crystal, space group, case, functional, result
lutetium aluminum silicide LuAl2Si2, P-3m1, -1.6% biaxial strain parallel to (0001), hybrid DFT (HSE06), "density of states within about 0.2 eV of the Fermi level 0.278 states/eV per atom; energy relative to the unstrained cell 4.819 meV/atom; mean in-plane stress, positive in tension -2.488 GPa"
Ca-Li-Sc-In compound CaLiScIn, F-43m, -, BEEF-vdW, density of states within about 0.2 eV of the Fermi level 0.716 states/eV per atom; mean Fermi velocity 3.140 10⁵ m/s
C4PtSi4Sn, P3m1, -, DFT (r2SCAN), density of states within about 0.2 eV of the Fermi level 0.135 states/eV per atom; shear modulus (Hill average) 70.83 GPa; Young's modulus (Hill average) 187.9 GPa; elastic constant C11 336.7 GPa; elastic constant C12 103.3 GPa; elastic constant C13 65.31 GPa
NbTaW2Si2, Fmm2, -, AM05, density of states within about 0.2 eV of the Fermi level 0.751 states/eV per atom
lanthanum palladium aluminum silicide La3PdAl3Si2, P-62m, -, MS1, density of states within about 0.2 eV of the Fermi level 0.473 states/eV per atom
Ti2V2C3, I4/mmm, -, hybrid DFT (HSE06), density of states within about 0.2 eV of the Fermi level 0.458 states/eV per atom
SrPt2In2, I4/mmm, -, hybrid DFT (HSE06), density of states within about 0.2 eV of the Fermi level 0.425 states/eV per atom
Mn-Co compound MnCo, Pm-3m, -, WC, density of states within about 0.2 eV of the Fermi level 0.887 states/eV per atom; mean Fermi velocity 3.230 10⁵ m/s; spin polarisation near the Fermi level 82.19 %; largest spin moment on one atom 2.739 μB
cadmium scandium sulfide CdScS2, R-3m, constrained to the MgScS2 lattice, hybrid DFT (HSE06), density of states within about 0.2 eV of the Fermi level 0.455 states/eV per atom; mean Fermi velocity 3.843 10⁵ m/s
Rh3Ga, Pm-3m, -, DFT-LDA, density of states within about 0.2 eV of the Fermi level 1.068 states/eV per atom; mean Fermi velocity 2.964 10⁵ m/s; shear modulus (Hill average) 65.87 GPa; Young's modulus (Hill average) 182.3 GPa; elastic constant C11 297.2 GPa; elastic constant C12 243.2 GPa
Ga4N3P, R3m, -, DFT (PBEsol), density of states within about 0.2 eV of the Fermi level 0.059 states/eV per atom
titanium gallium nitride TiGaN2, R3m, -, hybrid DFT (HSE06), density of states within about 0.2 eV of the Fermi level 0.177 states/eV per atom